Computed values

Crystal & Symmetry & System & Theory & Result \\
\hline
stannite-type HgCu2GeS4 & - & - & r2SCAN+rVV10 & total magnetic moment per atom 0.00 μB per atom \\
tetragonal Ga2ZnGeN4 & I-42m & - & DFT (r2SCAN) & B0 192 GPa \\
orthorhombic Hf4YN6 & Cmcm & - & DFT (r2SCAN) & total magnetic moment per atom 0.00 μB per atom \\
orthorhombic AgTlTe & Pnma & - & r2SCAN+rVV10 & G 12 GPa; modulus of elasticity 33 GPa \\
orthorhombic Na2GeO3 & Cmc21 & - & DFT (r2SCAN) & electron Fröhlich coupling constant α 2.14; large electron polaron binding energy 132.5 meV; mp* (large electron polaron) 0.659 m_e; high-frequency dielectric constant ε∞ used in the polaron model 2.57; static relative permittivity εs entering the polaron model 5.7; average LO phonon energy 60 meV \\
trigonal MnCu4Te4 & P-3m1 & (0001) surface plane & DFT (r2SCAN) & E_surf 0.04 J/m² \\
tetragonal NiIr2Si & I4/mcm & (112) surface plane & DFT (r2SCAN) & E_vac − EF 4.97 eV \\
monoclinic InBi3S6 & P21/m & - & DFT (r2SCAN) & clamped-ion permittivity ε∞ computed with the r2SCAN functional 10.73 \\